Ba3Rh4In2 (C2/m) was studied in r²SCAN, where its C11 equals 78.0 GPa, its C12 equals 38.4 GPa, its C13 equals 41.7 GPa, its C22 equals 122 GPa, its C23 equals 56.4 GPa and its C33 equals 84.5 GPa.
Within r²SCAN, NdCo2In (Pmma) (remark: 4f moments left out) is found to have a logarithmic derivative of the magnetic moment with respect to volume of 0.79 and a bulk modulus of elasticity of 80.6 GPa.
Within HSE06, TiNb2Se2S4 (R3m) is found to have a theoretical E_gap of 0.0 eV.
MgCo2Sn4 (R-3m) was studied in r²SCAN, where its EFG V_zz (Mg) equals -2.63 ×10²¹ V/m², its Mg-site field-gradient asymmetry parameter equals 0.00, its magnitude of the Mg quadrupole coupling constant equals 12.7 MHz, its highest Mg NQR frequency equals 3.80 MHz, its EFG V_zz (Co) equals 1.75 ×10²¹ V/m² and its Co-site field-gradient asymmetry parameter equals 0.00.
Within r²SCAN, La2ScZn3 (P63/mmc) is found to have a La 5d electron count per atom (filled states) of 2.8, an occupied La 5d band center relative to the Fermi level of -1.43 eV, a La 4f electron count per atom (filled states) of 0.2, an occupied La 4f band center relative to the Fermi level of -0.88 eV, a Sc 3d electron count per atom (filled states) of 1.9 and an occupied Sc 3d band center relative to the Fermi level of -1.06 eV.
Within r²SCAN, Hf2PtGe2 (C2/m) is found to have an average net Bader charge per Hf atom of 1.57 e, an average net Bader charge per Pt atom of -1.62 e and an average net Bader charge per Ge atom of -0.76 e.
Sc8CP3Se3 (R-3m) was studied in r²SCAN, where its nearest-neighbour bond length d(Sc–C) equals 2.34 Å, its nearest-neighbour bond length d(Sc–P) equals 2.56 Å and its nearest-neighbour bond length d(Sc–Se) equals 2.75 Å.
CaCuAs2O7 (P21/c) was studied in r²SCAN, where its total magnetic moment per atom equals 0.0 μ_B/atom.
Cu5Zn3 (P4/mmm) was studied in r²SCAN, where its first-neighbor distance r(Cu–Cu) equals 2.49 Å and its nearest-neighbour bond length d(Cu–Zn) equals 2.50 Å.
Within r²SCAN+SOC, C14H20O2 (P-1) is found to have an E_g (r2SCAN+SOC) of 3.68 eV.
BaB4S7 (Pmn21) was studied in r²SCAN, where its ratio of bulk to shear moduli (K/G) equals 1.28, its speed of sound (longitudinal) equals 6.52 km/s, its transverse sound velocity equals 4.03 km/s, its average sound velocity equals 4.44 km/s, its Debye characteristic temperature equals 517 K and its κ_ph,min equals 1.2 W m⁻¹ K⁻¹.
CsMn2InCl6 (C2/c) was studied in r²SCAN+U+rVV10, where its magnitude of the Mn quadrupole coupling constant equals 29.0 MHz, its highest Mn NQR frequency equals 8.49 MHz, its EFG V_zz (In) equals 2.57 ×10²¹ V/m², its In-site field-gradient asymmetry parameter equals 0.02, its magnitude of the In quadrupole coupling constant equals 48.0 MHz and its highest In NQR frequency equals 8.00 MHz.